First-principles data

crystal & space group & system & method & remark & result \\
\hline
InGaZnO4 (amorphous, low density, 5.24 g/cm³) & - & Ga atom (neighbours O at 1.82, 1.87, 1.89 and 1.90 Å; nearest metal Zn at 2.88 Å; 5.29 Å from the defect) at an O vacancy holding one H (charge 0; as H on metal; the missing O was bonded to 2 Ga and 2 Zn; nearest metals Ga at 1.7 Å, Zn at 2.5 Å, Ga at 2.9 Å, In at 3.3 Å and Zn at 3.5 Å) & r2SCAN & a learned potential made the glass; this form is never the stable one in HSE06 & net s spin on the atom (in its PAW sphere) 0.003 electrons; net p spin on the atom (in its PAW sphere) 0.002 electrons; net d spin on the atom (in its PAW sphere) 0.002 electrons \\
ZrO2:Tm (Pca2₁, 18.8% cation-site substitution, 4.69% of O sites vacant for charge balance) & - & no applied stress, random alloy modelled by one Zr26Tm6O61 SQS, single-domain, axis convention: 1 the longest axis, 3 parallel to P on the fluorite-referenced branch & LDA & not checked against measurements; the polar phase is strongly distorted; functionals disagree widely & piezoelectric constant e33 -0.26 C/m² \\
tetragonal Ta-Be compound Ta3Be2 & P4/mbm & no grain boundaries, completely diffuse surface scattering, orientation average & RPBE + a Boltzmann size-effect model & not checked against measurements; its bulk resistivity comes from a calculation that missed its lab check; the phonons aren't converged & square-wire resistivity at 295 K (5 nm wide) 54.2 μΩ cm; square-wire resistivity at 295 K (10 nm wide) 43.8 μΩ cm; square-wire resistivity at 295 K (20 nm wide) 38.8 μΩ cm; square-wire resistivity at 295 K (50 nm wide) 36.0 μΩ cm \\
bilayer model 2 of a-SiO2 on top of a-InGaZnO4 & - & Si atom (bonded to 3 O at 1.62 to 1.64 Å and 1 Si at 2.49 Å; 1.5 Å from the defect's centre; 4.9 Å into the amorphous SiO2 from the interface) at an O vacancy (charge 0; 4.4 Å into the amorphous SiO2 from the interface) in a stack & HSE06 ΔSCF & atoms' shifts narrowly missed their lab check; one small model of the interface; the frozen core made Si's shifts 12% too large in test molecules & core-level Si 2p binding-energy shift (relative to the same atom without the defect) -0.63 eV \\